DFT (r2SCAN) run on monoclinic AgAlGe2O6 [C2/c] finished: volume = 13.8 Å³ per atom